Computed values

Compound & System & Method & Remark & lg(r/s⁻¹) per free surface site at 25 °C, starting from the gas at a pressure of 1 Torr & lg(r/s⁻¹) per free surface site at 250 °C, starting from the gas at a pressure of 1 Torr & lg(r/s⁻¹) per free surface site at 600 °C, starting from the gas at a pressure of 1 Torr & log10 of the first-order rate constant in s⁻¹ for reaction of the adsorbed reactant at 25 °C \\
\hline
Ge(100)-(2×1) slab fully Cl-capped at the dimers, one Cl per dimer atom & etch step (*Ge)2GeCl2 + HCl(g) → (*Ge)GeCl3 + *GeH (HCl breaking the Ge-Ge back bond; once the site has reacted with 1 Cl2), surface unit cell of 1.28 nm² & transition-state theory on HSE06-D3(BJ)//r2SCAN+rVV10 with a ωB97M-V cluster correction & r2SCAN+rVV10 missed its lab check on barriers; a lower path may exist; includes the strain of a crowded layer & -15.4 & -7.4 & -2.9 & -8.8 \\